Computed values

| crystal | case | functional | remark | result |
|---|---|---|---|---|
| amorphous SiO2 with 4.1 OH per nm², carrying the product of O-H* + Mo(PhEt)2 → O-Mo(PhEt)(PhEt·H)* | reaction Mo(PhEt)(PhEt·H)* + H2 → Mo(PhEt·H)(H2)* + PhEt (with the co-reactant's H-H bond parted), 1.45 nm² cell | ωB97M-V//r2SCAN+rVV10 | not checked against measurements; a lower path may exist; one patch of a glass that a learned potential made; the precursor's own reaction is doubtful; the slab has a lower form | transition-state energy relative to the adsorbed state 1.15 eV; transition-state energy relative to the separated reactants 1.06 eV |
| bare amorphous HfO₂ surface | ligand transfer O* + PCl3 → O-PCl2* + Cl*, which hands Cl to a top Hf atom (originally bonded to 5 O), 1.19 nm² cell | r2SCAN+rVV10 | not checked against measurements; a lower path may exist; no saddle was found; one patch of a glass that a learned potential made | E_a from the initial state of the path 0.00 eV |
| Cl-covered Si(001)-2×1 | reaction SiCl2(g) + Cl* → SiCl3* (insertion in a surface bond) at a surface Ge atom next to Ge, 2.36 nm² cell | ωB97M-V//r2SCAN+rVV10 | not checked against measurements | forward reaction barrier from the adsorbed state 0.38 eV; transition-state energy relative to the separated reactants 0.04 eV; E_a,rev 1.95 eV; overall activation energy, largest rise from any state to a later one 0.38 eV |
| Si₃N₄ (amorphous, surface F: 4.3 nm⁻², surface NH: 4.3 nm⁻²) | etch step (*N)SiF3 + HF(g) + NH3(g) → *NH + NH3(g) + SiF4(g) (HF breaking the last Si-N back bond, with NH3 as the proton's relay; once the site has reacted with 2 HF), at the Si that starts bonded to F at 1.57, F at 1.58, F at 1.58 and N at 1.67 Å, whose 1.67 Å bond breaks, 1.16 nm² cell | RPBE//r2SCAN+rVV10 | r2SCAN+rVV10 missed its lab check on barriers; its edge-sharing tetrahedra may be unusually reactive; one patch of a glass that a learned potential made; one site of one small amorphous model; the surface is metastable, as it has a lower form | ΔE‡ relative to the adsorbed reactants 0.89 eV; transition-state energy relative to the separated reactants 0.29 eV; E(TS) − E(adsorbed products) 1.05 eV; max(E_later − E_earlier) over all pairs of states on the reaction pathway, desorption included 0.89 eV |
| Si(111), with one H on each top Si atom | etch step (*Si)GeF3 + H2O(g) → *SiH + GeF3(OH)(g) (H2O breaking the last Ge-Si back bond), 1.15 nm² cell | rev-vdW-DF2//r2SCAN+rVV10 | r2SCAN+rVV10 missed its lab check on barriers | ΔE‡ relative to the adsorbed reactants 2.18 eV; transition-state energy relative to the separated reactants 1.90 eV; E(TS) − E(adsorbed products) 1.53 eV; max(E_later − E_earlier) over all pairs of states on the reaction pathway, desorption included 2.18 eV |
| clean GaP(001)-2×4 with mixed dimers | reaction PH3(g) → PH2* + H* (dissociative adsorption; PH2 goes to the Ga atom and H to the P atom) at the two atoms of one dimer (bare Ga and bare P), 2.36 nm² cell | ωB97M-V//r2SCAN+rVV10 | r2SCAN+rVV10 missed its lab check on barriers | forward reaction barrier from the adsorbed state 1.25 eV; transition-state energy relative to the separated reactants 0.62 eV; E_a,rev 1.54 eV |
| a-Al₂O₃ with a surface OH coverage of 7.2 per nm² | reaction CHO2* + H* → HCOOH at a full inhibitor layer of HCOOH (bound by HCOOH + OH* → CHO2* + H2O; 4.5 per nm²), 1.11 nm² cell | rev-vdW-DF2//r2SCAN+rVV10 | r2SCAN+rVV10 missed its lab check on layers' densities and losses; one patch of a glass that a learned potential made; other bonds change too; the slab has a lower form | energy barrier 1.03 eV; reaction energy with products adsorbed 0.94 eV; reaction energy after desorption of the gaseous product 1.35 eV; energy cost of desorbing the volatile by-product 0.41 eV |
| fluorinated β-Ga2O3(010), with 11.6 F per nm² | ligand transfer F* + HCl → Cl* + HF, which hands Cl to a top Ga atom (originally bonded to 3 F and 2 O), 1.37 nm² cell | ωB97M-V//r2SCAN+rVV10 | r2SCAN+rVV10 missed its lab check on barriers; a higher saddle may lie on the way; the saddle covers only a later part of the step; the saddle may be that of another motion; the surface is metastable, as it has a lower form | E_a from the initial state of the path 0.00 eV; transition-state energy relative to the separated reactants -0.66 eV; largest cumulative energy rise from any state to a later one on the reaction and desorption pathway 1.02 eV |
| clean Ga-adatom GaN(0001)-(2×2) surface | reaction N2H4(g) → NH2* + NH2* (dissociative adsorption; NH2 goes to the Ga rest atom and NH2 to the Ga adatom) at an adatom and the nearest rest atom (bare Ga and bare Ga), 1.05 nm² cell | HSE06-D3(BJ)//r2SCAN+rVV10 | r2SCAN+rVV10 missed its lab check on barriers | forward reaction barrier from the adsorbed state 1.50 eV; transition-state energy relative to the separated reactants -0.40 eV; E_a,rev 3.46 eV |
| amorphous GeS2 | reaction Ge-S + H2O → Ge-OH + H-S of one molecule with one Ge-S bond, mean over 3 typical bonds | r2SCAN on r2SCAN+rVV10 geometries | barely checked against measurements; a learned potential made the glass; probably about 0.2 eV too low, to judge by coupled cluster on molecules; a higher saddle may lie on the way; at some sites a higher saddle may lie on the way; at some sites it includes the molecule's move from another atom, where it may react more easily | activation energy relative to the molecule's lowest-energy state next to the bond 0.96 eV |
| clean (111) facet of Cu | reaction C4H10O3P* → C4H9* + HO3P* at a full inhibitor layer of butylphosphonic acid (bound by BuPO3H2 → PC4H10O3* + ½ H2; 5.4 per nm²), 1.48 nm² cell | RPBE//r2SCAN+rVV10 | r2SCAN+rVV10 missed its lab check on layers' densities and losses; a higher saddle may lie on the way; a surface atom is also pulled from its site; other bonds change too | energy barrier 2.79 eV |
| Ge(110) with a monolayer of H (one on each outermost Ge atom) | etch step (*Ge)(*GeH)2GeH + H(g) → (*GeH)2GeH2 + *Ge• (H• breaking the Ge-Ge back bond), 1.36 nm² cell | r2SCAN+rVV10 | this method missed its lab check on barriers; no saddle was found; semilocal DFT tends to lower or remove radicals' barriers | E_a from the start of the path 0.00 eV |
| bare Si(001)-(2×1) surface, biaxial strain +3.0% | reaction C (second layer) + Si (top layer) → C (top layer) + Si (second layer) (direct exchange between the top two layers; the two bonded atoms swap places directly, with no adatom or vacancy to help), 2.51 nm² cell | r2SCAN+rVV10 | not checked against measurements; a bare dimer is flat rather than buckled in some state; a structure isn't fully relaxed; its electronic state is in doubt; on this stretched face a flat dimer may be lower; the path was followed in a higher electronic state; the surface rearranged as it relaxed | barrier height with respect to an intermediate 1.32 eV; ΔE‡_rev (referenced to an intermediate) 1.95 eV |